Calculated properties

Within r2SCAN, the Ag-O pair (Ag on Cu's site and interstitial O) in Cu in Fm-3m (108-site supercell, 2.26 Å apart, sharing 4 host neighbours, O beside 5 Cu) is found to have a shortest O-Cu interatomic distance of 1.87 Å.